Computed values

When a tellurium atom occupying a gallium lattice site in chalcopyrite silver thiogallate (sublattice concentration 1/8) is calculated with vdW-DF2 (remark: doubtful), the total spin magnetic moment of the cell is 0.332 Bohr magnetons and the maximum local spin moment is 0.124 Bohr magnetons.

When a neutral chlorine vacancy (site 1 of 2) in tetragonal Br1 Cl3 Cs4 (space group I4/mmm) (supercell size: 32 atoms) is calculated with HLE16, the total spin magnetic moment of the cell is 1.015 Bohr magnetons and the maximum local spin moment is 0.014 Bohr magnetons.

When a neutral gallium vacancy in monoclinic Ga1 P1 Rb1 (space group C2/m) (supercell size: 36 atoms) is calculated with r2SCAN+D4 (remark: doubtful), the total spin magnetic moment of the cell is 0.500 Bohr magnetons and the maximum local spin moment is 0.122 Bohr magnetons.

When a rhenium atom occupying a silver lattice site in delafossite silver indium oxide (sublattice concentration 1/7) is calculated with r²SCAN, the total spin magnetic moment of the cell is 4.074 Bohr magnetons.